ZnIn2SiP4 [Pc]; HISS; calculated band gap by HISS: 2.34 eV; calculated excess of the least direct gap over the band gap by HISS: 0.00 eV
La8PtUTa6O32 [P1]; r2SCAN; density: 7.82 g/cm³; energy above competing phases: 32 meV/atom; cohesive energy: 7.11 eV/atom